Calculated properties

[DFT-PBEsol] Te(111) slab (Pm-3m, #221), film thickness 7.3 Å: work function = 4.6 eV; vs measured: Te (P3121): work function 4.73 eV (approximate, photoelectric threshold)
[DFT-r2SCAN] Hf3TaSi8 (C222, #21): lattice constant a = 8.512 Å, lattice constant b = 8.788 Å, lattice constant c = 4.982 Å
[HSE06@PBE] β-Si3N4 (P63/m), neutral N interstitial, 28-atom cell: computed gap between filled and empty levels = 2.226 eV, net spin moment of the cell = 1 μB, largest spin moment on one atom = 0.162 μB
[PET-MAD-S 1.6 (machine-learned potential)] fcc Sc(111) slab, film thickness 8.1 Å: surface energy = 1.4 J/m²
[r2SCAN+rVV10] Cu3Au-type MnPt3, neutral Pt vacancy defect (Vac_Pt), Mn-rich limit, 32-atom supercell (remark: doubtful: it includes the strain energy of another functional's geometry): formation energy = 1.6 eV
[rSCAN] HfZrTi2O8 (Pmmm) (remark: doubtful: it includes the strain energy of another functional's geometry): energy of mixing from HfTiO4 and ZrTiO4 in the Pmmm structure = 0.456 meV/atom
[DFT-PBEsol] SrLaFe2O6 (R32, #155), neutral B interstitial defect (B_i), 40-atom host supercell (remark: doubtful): net spin moment of the cell = 23.85 μB
[r2SCAN+D3(BJ)] InGaP2(100) slab (Pmn21, #31), film thickness 10.0 Å: ionization energy = 5.5 eV
[DFT (LDA)] Nb2W3Mo2 (C2/m, #12): density of states within about 0.2 eV of the Fermi level = 0.463 states/eV per atom
[DFT-r2SCAN] TiW3(100) slab (C2/m, #12), film thickness 8.9 Å: mean distance to the nearest neighbour = 2.679 Å, distance between the film's outermost nuclei = 6.669 Å, shortest distance between two atoms = 2.656 Å
[GFN1-xTB (tight binding)] SnSiGe2 (P-4m2, #115): volume = 25 Å³ per atom
[r2SCAN+SOC] ScTaRu2 (Fm-3m), (110) surface, 4.4 Å film (remark: doubtful: it includes the strain energy of another functional's geometry): surface energy = 2.3 J/m²
[SevenNet-l3i5 (machine-learned potential)] RuIrO4 (Cmmm), N substituting for O (next to 2 Ir and 1 Ru), under -1.5% of biaxial strain in the (100) plane ({110} on the underlying tetragonal axes), 1 in 16: substitution energy = 2.5 eV
[DFT-HSE06] LaYO3 (C2/m), (001) surface, 17.2 Å film: computed smallest direct gap = 4.795 eV
[PET-OMAD-S (machine-learned potential)] InGa2Al2Sb5 (R3m): shear modulus (Hill average) = 25.28 GPa, Young's modulus (Hill average) = 64.44 GPa, elastic constant C11 = 86.58 GPa, elastic constant C12 = 30.59 GPa, elastic constant C13 = 25.46 GPa, elastic constant C33 = 92.65 GPa
[DFT (LDA)] Cd3SSeTe (P3m1), I substituting for S (site 1 of 2), 25% I (remark: doubtful): net spin moment of the cell = 0.000 μB, largest spin moment on one atom = 0.000 μB
[DFT-PBE] NiSi2 (I4/mcm), neutral C interstitial, under +0.8% of biaxial strain in the (001) plane, 24-atom cell, Si-rich (remark: doubtful: it includes the strain energy of another functional's geometry): formation energy = 2.1 eV
[DFT-PBEsol] MgInAlO4 (R3m, #160): elastic Debye temperature = 554.1 K
[DFT-PBE] B3 AlP, S-on-P substitution (S_P), 1 of 27 replaced (remark: doubtful): substitution energy = 0.2 eV
[DFT (LDA)] WAsI (Pm, #6), Nb-on-W substitution (Nb_W) (next to 1 As, 5 I and 2 W), 25% Nb substitution: density of states within about 0.4 eV of the Fermi level = 0.461 states/eV per atom
[DFT (LDA)] 2H-SiC (P63mc), (10-10) surface, 10.7 Å film, hydrogen-capped: electron affinity = 2.2 eV
[DFT-PBE] TaNbTc2 (Fm-3m), (110) surface, 4.5 Å film: surface energy = 2.6 J/m²
[DFT-PBEsol] Ti4HgPbC2 (P-6m2, #187): lowest optical phonon at the zone centre (negative if imaginary) = 49.48 cm⁻¹
[DFT-PBEsol] MnFe2Ni3(110) slab (Pmmm, #47), film thickness 8.1 Å: magnetic moment = 1.8 μB per atom